Calculated properties

Ge2 Sn1 Y1 (P4/mmm, no. 123) by r2SCAN -> quadrupole coupling size (Ge) 63.8 MHz, highest NQR line (Ge) 10.5 MHz
Al1 Ir2 Mn2 Ti2 Zn1 (P-4m2, no. 115) by r2SCAN -> quadrupole coupling size (Zn) 1.36 MHz, highest NQR line (Zn) 0.404 MHz, field gradient Vzz (Al) -0.44 ×10²¹ V/m², field gradient's asymmetry (Al) 0.19, quadrupole coupling size (Al) 1.56 MHz, highest NQR line (Al) 0.466 MHz
Ca2 P3 Pt7 V1 (I-4m2, no. 119) by r2SCAN -> quadrupole coupling size (V) 1.80 MHz, highest NQR line (V) 0.385 MHz
Hf1 La2 O6 Zn1 (R-3, no. 148) by r2SCAN -> quadrupole coupling size (Zn) 4.10 MHz, highest NQR line (Zn) 1.23 MHz, field gradient Vzz (Hf) 9.92 ×10²¹ V/m², field gradient's asymmetry (Hf) 0.00, quadrupole coupling size (Hf) 808 MHz, highest NQR line (Hf) 173 MHz
Al3 Ge2 Rh1 Sc3 (P-62m, no. 189) by r2SCAN -> quadrupole coupling size (Ge) 27.1 MHz, highest NQR line (Ge) 4.52 MHz
LiCuHg2Br6 (P1) by r2SCAN+rVV10 -> quadrupole coupling size (Cu) 44.0 MHz, highest NQR line (Cu) 22.0 MHz
Fe1 O6 Rh2 (P-31m, no. 162) by r2SCAN+U -> quadrupole coupling size (O) 4.18 MHz, highest NQR line (O) 1.25 MHz
Al3 Au2 Hf1 Ir1 Zr2 (Amm2, no. 38) by r2SCAN -> quadrupole coupling size (Zr) 19.9 MHz, highest NQR line (Zr) 5.65 MHz
Ge2 La1 Pt5 (Immm, no. 71) by r2SCAN -> quadrupole coupling size (Ge) 46.7 MHz, highest NQR line (Ge) 7.77 MHz
CoCrO4H2 (P-3m1) by r2SCAN+U -> quadrupole coupling size (Cr) 2.75 MHz, highest NQR line (Cr) 1.43 MHz, field gradient Vzz (H) 0.44 ×10²¹ V/m², field gradient's asymmetry (H) 0.01, quadrupole coupling size (H) 0.030 MHz, highest NQR line (H) 0.023 MHz
Ga2 Nb3 Ti1 (Cmmm, no. 65) by r2SCAN -> quadrupole coupling size (Ga) 18.3 MHz, highest NQR line (Ga) 9.91 MHz
HfTi2C2 (R-3m) by r2SCAN -> quadrupole coupling size (Ti) 8.65 MHz, highest NQR line (Ti) 1.85 MHz, field gradient Vzz (C) 0.38 ×10²¹ V/m², field gradient's asymmetry (C) 0.00
N1 Ta3 Zn2 (P4132, no. 213) by r2SCAN -> quadrupole coupling size (Zn) 9.01 MHz, highest NQR line (Zn) 2.70 MHz, field gradient Vzz (N) -0.26 ×10²¹ V/m², field gradient's asymmetry (N) 0.00, quadrupole coupling size (N) 0.129 MHz, highest NQR line (N) 0.097 MHz
Br6 Li1 Re1 (C2/m, no. 12) by r2SCAN+rVV10 -> quadrupole coupling size (Re) 304 MHz, highest NQR line (Re) 91.1 MHz
ordered Ba0.5Sr0.5ZrO3 (Cmmm, no. 65) by r2SCAN -> quadrupole coupling size (Sr) 40.7 MHz, highest NQR line (Sr) 6.73 MHz, field gradient Vzz (Zr) -1.82 ×10²¹ V/m², field gradient's asymmetry (Zr) 0.76, quadrupole coupling size (Zr) 7.76 MHz, highest NQR line (Zr) 2.13 MHz
Ir1 O6 Pd1 Sr1 (P-31c, no. 163) by r2SCAN -> quadrupole coupling size (O) 5.19 MHz, highest NQR line (O) 1.42 MHz
Ba2Pt8As (Amm2) by r2SCAN -> quadrupole coupling size (As) 29.7 MHz, highest NQR line (As) 15.0 MHz
B1 In1 Ni2 Ru1 (P4/mmm, no. 123) by r2SCAN -> quadrupole coupling size (Ru) 94.8 MHz, highest NQR line (Ru) 28.4 MHz, field gradient Vzz (In) 8.91 ×10²¹ V/m², field gradient's asymmetry (In) 0.00, quadrupole coupling size (In) 166 MHz, highest NQR line (In) 27.7 MHz
Ir1 Mg1 Sr1 Zn2 (P4/mmm, no. 123) by r2SCAN -> quadrupole coupling size (Mg) 21.9 MHz, highest NQR line (Mg) 6.57 MHz, field gradient Vzz (Zn) -14.0 ×10²¹ V/m², field gradient's asymmetry (Zn) 0.09, quadrupole coupling size (Zn) 41.3 MHz, highest NQR line (Zn) 12.4 MHz
As4 Hf1 Pd4 Ti1 Zr1 (Pm, no. 6) by r2SCAN -> quadrupole coupling size (Zr) 19.5 MHz, highest NQR line (Zr) 5.32 MHz, field gradient Vzz (Ti) -1.98 ×10²¹ V/m², field gradient's asymmetry (Ti) 0.28, quadrupole coupling size (Ti) 11.8 MHz, highest NQR line (Ti) 2.51 MHz
As1 P1 Ru2 Sr1 (I4mm, no. 107) by r2SCAN -> quadrupole coupling size (Ru) 55.1 MHz, highest NQR line (Ru) 16.1 MHz, field gradient Vzz (As) -1.64 ×10²¹ V/m², field gradient's asymmetry (As) 0.00, quadrupole coupling size (As) 12.3 MHz, highest NQR line (As) 6.15 MHz
Mg8In2Ga (Immm) by r2SCAN -> quadrupole coupling size (Ga) 17.8 MHz, highest NQR line (Ga) 10.1 MHz
MgIr2Ge (P4/mmm) by r2SCAN -> quadrupole coupling size (Ge) 8.32 MHz, highest NQR line (Ge) 1.39 MHz
Ca1 Co1 Ge2 (Cmcm, no. 63) by r2SCAN -> quadrupole coupling size (Co) 4.03 MHz, highest NQR line (Co) 0.805 MHz